bare Ru(0001) versus amorphous SiO2 with 4.1 OH per nm², initial uptake of (1,3-cyclohexadiene)(p-cymene)ruthenium after the inhibitor acetylacetone (enol) (100 Pa; a layer with a one-molecule gap in each cell wherever it stays), precursor at 10 Pa by transition-state theory on optB88-vdW//r²SCAN+rVV10 (no better than guessing on published processes) (remark: r2SCAN+rVV10 missed its lab check on sticking probabilities; first steps on ideal surfaces, not a film's selectivity; one patch of a glass that a learned potential made; the limits are for a further step that takes 1 s or no time; the slab has a lower form; this approach missed its lab check on selectivity; uptake on Ru(0001) is rough; uptake on SiO2 may be too low) -> lower limit of log10 of the uptake-rate ratio Ru(0001)/SiO$_{2}$ at 150 °C -3.9, lower limit of log10 of the uptake-rate ratio Ru(0001)/SiO$_{2}$ at 250 °C -4.4, lower limit of log10 of the uptake-rate ratio Ru(0001)/SiO$_{2}$ at 350 °C -4.4, upper bound of log_10(r_Ru(0001)/r_SiO$_{2}$), r = uptake rate, at 150 °C 0.2, upper bound of log_10(r_Ru(0001)/r_SiO$_{2}$), r = uptake rate, at 250 °C 2.7, upper bound of log_10(r_Ru(0001)/r_SiO$_{2}$), r = uptake rate, at 350 °C 3.9